As$_{2}$Se$_{3}$ [C2/m], W atom occupying an As lattice site, 4i Wyckoff site, 6 Se neighbours, mean distance 2.68 Å
functional: r2SCAN+rVV10 with HSE06 band edges
remark: a further charge may be stable; this method missed its lab check
maximum stable charge state: 3 e

rhombohedral MoS$_{2}$, As atom occupying a S lattice site, site 3a, first coordination shell 3 × Mo, average site–Mo distance 2.40 Å
functional: r2SCAN+rVV10 with HSE06 band edges
remark: this method missed its lab check
maximum stable charge state: 0.00 e
lowest stable charge state: -1 e

alpha-Si$_{3}$N$_{4}$ [P31c], Pd interstitial defect
functional: HSE06 hybrid DFT
remark: a lower state may be missing; a charge may not be stable; a further charge may be stable; this method missed its lab check
maximum stable charge state: 2 e

cubic CdS [F-43m], Ta interstitial defect
functional: HSE06 hybrid DFT
remark: a lower state may be missing; a further charge may be stable; this method missed its lab check
maximum stable charge state: 5 e
lowest stable charge state: 0.00 e

4H-SiC, Mn atom occupying a Si lattice site, site 2a, first coordination shell 4 × C, average site–C distance 1.88 Å
functional: DD-RSH-CAM
remark: this method missed its lab check
maximum stable charge state: 1 e
lowest stable charge state: -2 e

cubic AlAs, Bi atom occupying an As lattice site
functional: HSE06 hybrid DFT
remark: a charge may not be stable
maximum stable charge state: 1 e
lowest stable charge state: 0.00 e

α-GaN, W atom occupying a Ga lattice site
functional: DD-RSH-CAM
remark: a further charge may be stable
maximum stable charge state: 3 e
lowest stable charge state: 0.00 e

rutile TiO$_{2}$, W atom occupying a Ti lattice site
functional: DD-RSH-CAM
remark: a further charge may be stable
maximum stable charge state: 2 e
lowest stable charge state: 0.00 e

rhombohedral GeTe, Er atom occupying a Ge lattice site
functional: HSE06 hybrid DFT
remark: a further charge may be stable; this method missed its lab check
maximum stable charge state: 1 e
lowest stable charge state: 0.00 e

alpha-SnO [P4/nmm], Mo atom occupying a Sn lattice site
functional: r2SCAN+rVV10 with HSE06 band edges
remark: this method missed its lab check
maximum stable charge state: 1 e
lowest stable charge state: 0.00 e

monoclinic As$_{2}$Te$_{3}$, Ru atom occupying an As lattice site, 4i Wyckoff site, 6 Te neighbours, mean distance 2.87 Å
functional: r2SCAN+rVV10 with HSE06 band edges
remark: a further charge may be stable; this method missed its lab check
maximum stable charge state: 0.00 e
lowest stable charge state: -1 e

wurtzite AlN [P6$_{3}$mc], Cl interstitial defect
functional: HSE06 hybrid DFT
remark: a lower state may be missing; this method missed its lab check
maximum stable charge state: 1 e
lowest stable charge state: -1 e

B$_{4}$C [Cm], H interstitial defect
functional: r2SCAN with HSE06 band edges
remark: a lower state may be missing
maximum stable charge state: 1 e
lowest stable charge state: -1 e

In$_{3}$AlAs$_{4}$ [P-43m], Sn atom occupying an As lattice site, ordered alloy
functional: r2SCAN+rVV10 with HSE06 band edges
remark: this method missed its lab check
maximum stable charge state: 1 e
lowest stable charge state: -1 e

BN [F-43m], Ru on B's site
functional: r2SCAN with HSE06 band edges
remark: a charge may not be stable
maximum stable charge state: 2 e
lowest stable charge state: -2 e

HfZrO4 [P21], Y on Zr's site, an ordered alloy
functional: r2SCAN with HSE06 band edges
remark: the carriers may be the host's own; a charge may not be stable; this method missed its lab check
maximum stable charge state: 1 e